r2SCAN+rVV10 with HSE06 band edges run on orthorhombic calcium sulfate (010)/cubic scandium oxide (100) junction finished: hole barrier from CaSO₄ into Sc₂O₃ = -0.880 eV, electron barrier from Sc₂O₃ into CaSO₄ = 1.65 eV